ScMnPb [#129] by r2SCAN+rVV10 -> magnetic moment per atom 1.29 μB/atom
GdNbO$_4$ [#141] by HSE06 -> magnetic moment per atom 1.17 μB/atom
ZrNbMn2 [Fm-3m], (110) surface, 8.7 Å film by PBEsol -> magnetic moment per atom 0.48 μB/atom
orthorhombic GdAlO$_3$ by EV93 -> magnetic moment per atom 1.40 μB/atom
Co3PtNi2, (001) film, about 10 Å thick, with Cu for the outermost Co by HISS (remark: doubtful: the run may have ended in a false, metastable or unconverged electronic or spin state) -> magnetic moment per atom 1.01 μB/atom
AgSnMnTe$_3$, (001) thin film, approximately 9 Å thick, indexed in the ordered unit cell, with Se on the outermost Te sites by MS-B86bl -> magnetic moment per atom 0.67 μB/atom
Co$_2$Pt$_3$Cu [#123], (101) surface plane, t$_{film}$ = 10.4 Å by r2SCAN -> magnetic moment per atom 0.86 μB/atom
V$_2$FePt$_3$, (010) thin film, t$_{film}$ ≈ 11 Å, surface ∥ parent {110}_tet by vdW-DF2 (remark: not the ground state; doubtful) -> magnetic moment per atom 0.06 μB/atom
YFeIrSi2 [I-4m2], (100) surface, 4.0 Å film by N12 -> magnetic moment per atom 0.46 μB/atom
Rb₂NaRuF₆ [#225] by PBEsol -> magnetic moment per atom 0.10 μB/atom
MnPt$_2$Ni$_9$ [#164], (0001) surface plane, t$_{film}$ = 6.2 Å by PBEsol+SOC -> magnetic moment per atom 0.84 μB/atom
MgCrF6 [P312], (11-20) surface, 9.6 Å film by HSE06 -> magnetic moment per atom 0.25 μB/atom
Pu$_2$Pt$_2$In [#127] by HSE03 (remark: not the ground state) -> magnetic moment per atom 2.07 μB/atom
LaVN$_2$ [#152], (10$\bar{1}$0) surface plane, t$_{film}$ = 6.4 Å by HSE06 -> magnetic moment per atom 0.42 μB/atom
BaFe$_2$Si$_2$ [#139], (101) surface plane, t$_{film}$ = 15.2 Å by SOGGA -> magnetic moment per atom 0.48 μB/atom
LaIr2O6 [P-31m] by SOGGA -> magnetic moment per atom 0.31 μB/atom